Computed values

Formula; Space group; System; Theory; Result
TaCuK2S4; Fddd, No. 70; -; r2SCAN+rVV10; "energy above hull 0.0 meV/atom; cohesive energy 4.57 eV/atom; density 3.65 g/cm³; formation energy with spin-orbit coupling -1.242 eV/atom"
Al2MnV; F-43m, No. 216; -; r²SCAN; "electrons per atom (filled shells, V 3d) 4.0; band centre from the Fermi level (filled shells, V 3d) -1.57 eV; electrons per atom (filled shells, Mn 3d) 5.8; band centre from the Fermi level (filled shells, Mn 3d) -2.23 eV; electrons per atom (filled shells, Al 3p) 2.5; band centre from the Fermi level (filled shells, Al 3p) -3.76 eV"
AlIr2Sc; P4/mmm, No. 123; -; r²SCAN; "permittivity at 633 nm (ε1) 1.8; permittivity at 633 nm (ε2) 17"
ScTaC; Pmmn; -; r²SCAN; states at the Fermi level 0.30 per eV per atom
SnInZnS4; Imma, No. 74; -; r²SCAN; "shear modulus 26.6 GPa; Young's modulus 71.0 GPa; Poisson ratio 0.34; density 4.59 g/cm³; hydrostatic bulk modulus 71.7 GPa; universal anisotropy index 0.86"
Fe4VTi; F-43m, No. 216; -; r2SCAN + SOC; spin magnetisation 0.85 T
SnAu2Mg3; P4/mmm, No. 123; 119Sn nuclear gamma resonance (NGR) spectrum; r²SCAN; "isomer shift against CaSnO3 or SnO2 (Sn) 2.48 mm/s; quadrupole splitting (Sn) 0.56 mm/s; field gradient Vzz (Sn) -6.72 ×10²¹ V/m²; field gradient's asymmetry (Sn) 0.00"
Zn2BO3Br; R-3c, No. 167; -; r²SCAN; "field gradient Vzz (Zn) 4.11 ×10²¹ V/m²; field gradient's asymmetry (Zn) 0.00; quadrupole coupling size (Zn) 12.1 MHz; highest NQR line (Zn) 3.64 MHz; field gradient Vzz (B) 2.54 ×10²¹ V/m²; field gradient's asymmetry (B) 0.00"
C18H10S2; P21/c, No. 14; -; r2SCAN+rVV10; "electron mass (along b) 2.1 m_e; electron mass (at 13° from [101]) 43 m_e"
IrPt2Zn4; Cmmm; -; r²SCAN; energy of formation -0.40 eV/atom
C6H8Cl2CuN2; C2/m, No. 12; -; r2SCAN+rVV10; "mean Bader charge (N) -1.29 e; mean Bader charge (H) 0.08 e; mean Bader charge (Cu) 1.03 e; mean Bader charge (C) 0.36 e; mean Bader charge (Cl) -0.63 e"
ScTi2NiCu2Al3; Amm2; -; r²SCAN; energy of formation -0.45 eV/atom
AgAcFr2Cl6; Fm-3m, No. 225; -; r2SCAN+rVV10; distance to the next valence band 0.00 eV
Pb2Cd2CaSr; P3m1, No. 156; -; r²SCAN; "mean Bader basin volume (Sr) 20.9 Å³; mean Bader basin volume (Ca) 16.1 Å³; mean Bader basin volume (Cd) 28.8 Å³; mean Bader basin volume (Pb) 40.2 Å³"
Sc4SiS3; I4/mmm, No. 139; -; r²SCAN; "shear modulus 66.6 GPa; Young's modulus 163 GPa; Poisson ratio 0.22; density 3.43 g/cm³; hydrostatic bulk modulus 97.4 GPa; universal anisotropy index 0.47"
TaTlCs2O4; Imm2, No. 44; -; r²SCAN; distance to the next valence band 0.49 eV
Cs2RuNO5C2Cl3; P-1, No. 2; -; r²SCAN; "energy above hull 107 meV/atom; cohesive energy 4.61 eV/atom; density 3.28 g/cm³"
Zn2BaRb3F9; P-3m1, No. 164; -; r2SCAN shifted to the HSE06 gap; "refractive index at long wavelengths 1.48; electronic permittivity 2.18; refractive index at 589 nm 1.48; birefringence at long wavelengths 0.011; birefringence at 589 nm 0.012; Abbe number 92"
Be7Rh2; Cmcm, No. 63; -; r²SCAN; "permittivity at 633 nm (ε1) -3.9; permittivity at 633 nm (ε2) 21"
FeHfP; P-62m, No. 189; -; r²SCAN; bulk modulus 185 GPa
Ga9Mg2Sr3; Immm, No. 71; -; r²SCAN; "permittivity at 633 nm (ε1) 5.2; permittivity at 633 nm (ε2) 31"
Pd2HoGe; Pnma, No. 62; -; r²SCAN; "interband ε2 (0.5 eV) 45; interband ε2 (0.75 eV) 37; interband ε2 (1 eV) 28; interband ε2 (1.25 eV) 26; interband ε2 (1.5 eV) 26; interband ε2 (2 eV) 24"
AgLa2C; Cmcm, No. 63; -; r²SCAN; "nearest neighbours (La–C) 2.58 Å; nearest neighbours (Ag–Ag) 3.10 Å"
Pt3RhBa2As4; P-4m2, No. 115; -; r²SCAN; volume 20.9 Å³/atom